{"compound": "3C-SiC (space group F-43m) doped with 1.5×10²¹ cm⁻³ V occupying 3.12% of the C sites", "system": "regular array of uncharged dopant atoms, r2SCAN-optimized cell of the undoped host, site point group 3m, spin-orbit effects omitted", "method": "HSE06 on r²SCAN geometries", "remark": "not checked against measurements; the valence band edge is ill-defined", "calculated mean energy of the lowest minority-spin V d level in the gap (above the valence band edge) [eV]": 0.71, "calculated bottom of the lowest minority-spin V d level in the gap (above the valence band edge) [eV]": 0.71, "calculated top of the lowest minority-spin V d level in the gap (above the valence band edge) [eV]": 0.710, "filling of the lowest minority-spin V d level in the gap [%]": 100, "share on V of the lowest minority-spin V d level in the gap [%]": 40}